First-principles data

Q: What does r2SCAN+rVV10 give for an S atom (bonded to 4 F, and to 2 Ru of the surface) of intact adsorbed SF4 on clean Ru(0001) surface (adsorption density 0.99 nm⁻²) (remark: at best metastable, as a reacted form is lower)?
A: The shortest S–F bond length is 1.63 Å, the S-F bond length (max) is 1.85 Å, the length of the S-Ru bond to the substrate is 2.36 Å and the height relative to the topmost heavy atom of the surface before adsorption is 2.0 Å.